Calculated properties

Formula  Symmetry  System  Functional  Remark  Result
WMoSe3Te  P3m1, trigonal  -  r2SCAN+rVV10  doubtful: it includes the strain energy of another functional's geometry  E_f -0.52 eV atom⁻¹
L12 TaCo3  Pm-3m, cubic  +0.75% equibiaxial strain in (110)  optB88-vdW  -  computed Eg 0.00 eV
In6GaSbAs6  R3m, rhombohedral  pressurized to 1.5 GPa  r²SCAN  doubtful: the gap is so narrow that the bands may be crossed or inverted  computed Eg^dir 0.119 eV
AuCo2Sn  P-6m2, hexagonal  antiferromagnetic order between adjacent (10-10) planes  PBEsol  -  N(E) within ~0.4 eV of EF 1.143 states/eV per atom; maximum local spin moment 1.132 μB; ΔE vs. the FM-initialized calculation 6.60 meV per Co atom
RuFe2Pt  P4/mmm, tetragonal  +0.5% equibiaxial strain in (001)  PET-OMat-S (machine-learned potential)  -  volume per atom 13.2 Å³ per atom
CaCoO2  P4/mmm  -  PBE+U  -  N(E) within ~0.2 eV of EF 0.320 states/eV per atom; average vF 3.998 10⁵ m/s; spin polarisation in the vicinity of the Fermi level -66.94 %; maximum local spin moment 2.269 μB
BaSrNb2O6  P4/mmm, tetragonal  -  PBE  -  Debye temperature ΘD from the average sound velocity 525.5 K
Li2Ba2Mg2O5  P-3m1, trigonal  -  MACE-MPA-0 (machine-learned potential)  -  lowest Γ-point phonon frequency excluding acoustic modes (imaginary reported as negative) 65.38 cm⁻¹
Mo2Se3Te  P3m1  -1% biaxial strain in the (0001) plane  PBE+D3(BJ)  -  (0001) out-of-plane strain 0.427 %
FeCoNi2  Pmm2, orthorhombic  [001] axis strained by +1%, remaining dimensions unchanged  MEAM (force field)  -  energy difference ΔE with respect to the unstrained lattice 1.003 meV atom⁻¹; uniaxial normal stress (compression negative) 2.808 GPa
Pd3Cd3Sb2  Pm, monoclinic  -  PET-OMAD-S (machine-learned potential)  -  E_f -0.27 eV atom⁻¹
Mo2CoNi  Pmmm, orthorhombic  -  PBE  -  E_f 0.01 eV atom⁻¹
Pb3MgS4  R-3m, rhombohedral  -  r²SCAN  -  computed Eg^dir 0.941 eV
TiSi2C2Sn  P3m1, trigonal  -  vdW-DF  -  N(E) within ~0.2 eV of EF 0.407 states/eV per atom; maximum local spin moment 0.249 μB
MgCdPb2O4  I4mm  -  rVV10  doubtful: the gap is so narrow that the bands may be inverted  harmonic mean of the directional hole effective masses 1.145 m_e
Hf3ZrO8  P-42m, tetragonal  +0.5% equibiaxial strain in (001)  PBEsol  -  computed Eg 4.25 eV